Calculated properties

[RPBE//rev-vdW-DF2] AlH(CH3)2(ads) → Al(CH3)2(ads) + H(ads) on Al-terminated RuAl(100), CO-precovered at 11.2 nm⁻², in-plane cell area 1.07 nm² (remark: this method puts whole depositions too far uphill; an adsorbed state may be short-lived; the layer rearranges into a higher form than its reference, and a lower one may exist): reaction energy at infinite separation of the adsorbed species = 2.14 eV
[RPBE//rev-vdW-DF2] reaction AlH2(Cp)* → AlH2* + (Cp)* on Al-terminated Ni2Al3(10-11) (remark: this method puts whole depositions too far uphill; an adsorbate's ring lies on the surface, and has nearly left its metal): reaction energy at infinite separation of the adsorbed species = -0.67 eV
[optB88-vdW//rev-vdW-DF2] decomposition of surface-bound CH2CHCHCH2 to surface-bound CH2CHCHCH and hydrogen adatom on Rh(100) (remark: not checked against measurements): reaction energy at infinite separation of the adsorbed species = 0.09 eV
[optB88-vdW//rev-vdW-DF2] reaction Ni(acac)* → Ni(CH3C(O)CHC(CH2)O)* + H* on Al-terminated NiAl(100), acac: acetylacetonate (remark: this method puts whole depositions too far uphill): reaction energy at infinite separation of the adsorbed species = -0.88 eV
[optB88-vdW//rev-vdW-DF2] the reaction CH3C(O)CHCHCHCH* → CH2C(O)CHCHCHCH* + H* on Pt(111) (remark: not checked against measurements): reaction energy at infinite separation of the adsorbed species = 0.01 eV
[r²SCAN+rVV10//rev-vdW-DF2] Si3H8* → SiH3SiHSiH3* + H* on Ni/Si-terminated NiSi(111) with 0.6 iPr-dad per nm², 1.54 nm² cell, iPr-dad: 1,4-diisopropyl-1,4-diazabutadiene (remark: not checked against measurements; an adsorbed state may be short-lived): reaction energy at infinite separation of the adsorbed species = -1.57 eV
[rev-vdW-DF2] breakdown of W(C2H4)Cl5 already adsorbed on tungsten (110) into WCl5* and C2H4* (remark: this method puts whole depositions too far uphill): reaction energy at infinite separation of the adsorbed species = -3.64 eV
[PBE0-D3(BJ) on r²SCAN+rVV10 geometries] LaAlO3 with an amorphous structure, reaction La-O + HCl → La-Cl + H-O of one molecule with one La-O bond, a single bond of length 2.5 Å selected for low TS energy, target La bound to 6 O, departing O bound to 1 Al plus 3 La at 91°, 111° and 141° from the bond (remark: the same calculation in r2SCAN+rVV10 missed its lab check on reaction energies; a learned potential made the glass; other bonds change too; the search is unsure in glasses with a metal; the molecule falls apart with no barrier): Δ_rE relative to the infinitely separated molecule and glass, negative if exoergic = -1.37 eV
[PBE0-D3(BJ) on r²SCAN+rVV10 geometries] borosilicate glass with four B to 15 Si (modelled as Si30B8O72), reaction Si-O + NH3 → Si-NH2 + H-O of one molecule with one Si-O bond, at one 1.62 Å bond picked for a low transition state, with the attacked Si bonded to 4 O, and the leaving O to 1 B and 1 Si at an angle of 126° to the bond (remark: the same calculation in r2SCAN+rVV10 missed its lab check on reaction energies; the glass is a bond-switching model; other bonds change too): Δ_rE relative to the infinitely separated molecule and glass, negative if exoergic = 0.33 eV
[rev-vdW-DF2//r²SCAN+rVV10] α-cristobalite SiO2(101) surface with 4.9 single silanol groups/nm², reaction O-Ta(NMe2)4* → O-TaH(NMe2)3* + MeN=CH2 (β-hydride elimination; following O-H* + Ta(NMe2)5 → O-Ta(NMe2)4* + HNMe2; the grafted Ta is bonded to one O of the surface), in-plane supercell area of 1.63 nm² (remark: not checked against measurements): ΔE_rxn (to separated products) = 2.08 eV, energy of reaction to the separated products at the best site found = 1.86 eV, energy change to the adsorbed products, before desorption = 1.71 eV, ΔE_des (gaseous product) = 0.37 eV
[rev-vdW-DF2] the reaction Al(dmap)Cl* → Al(dmap)* + Cl* on Al/Cu-terminated η2-CuAl(001) (axes b < c < a), dmap: 1-dimethylamino-2-propoxide (remark: this method puts whole depositions too far uphill): reaction energy at infinite separation of the adsorbed species = 0.14 eV
[rev-vdW-DF2] Al(C2H5)3Cl* + Cu* → Al(C2H5)2Cl* + Cu(C2H5)* step on Al/Cu-terminated θ-phase CuAl2(101) (remark: this method puts whole depositions too far uphill): reaction energy at infinite separation of the adsorbed species = -0.54 eV
[rev-vdW-DF2] the reaction CHCCCHO* → CHCCCH* + O* on Ir(100) (remark: not checked against measurements): reaction energy at infinite separation of the adsorbed species = -0.41 eV
[r²SCAN+rVV10//rev-vdW-DF2] NH3_ad + O_ad → NH2_ad + OH_ad on HfSi(210) (Si-terminated, b < c < a) (remark: not checked against measurements): reaction energy at infinite separation of the adsorbed species = 1.08 eV
[r²SCAN+rVV10//rev-vdW-DF2] reaction CoCp(CO)2* → CoCp(CO)* + CO* on Co/Si-terminated CoSi2(110) (remark: this method puts whole depositions too far uphill): reaction energy at infinite separation of the adsorbed species = -1.34 eV
[rev-vdW-DF2] Ta(CH3OH)(CH3O)4N(ads) → Ta(CH3O)4N(ads) + CH3OH(ads) on ε-TaN(10-11) (N termination) (remark: this method puts whole depositions too far uphill): reaction energy at infinite separation of the adsorbed species = -1.03 eV